Simulation summary

r2SCAN+rVV10 gives Ge(111), with one H on each top Ge atom, after adsorbing 0.8 HCl per nm² (1.25 nm² cell) (remark: a rebuilt layer, which a real surface needn't reach; from a provisional projection) a mean H-Ge ICOHP (added H bonded to 1 Ge) of -5.88 eV and a mean H-Ge bond order ICOBI (added H bonded to 1 Ge) of 0.86.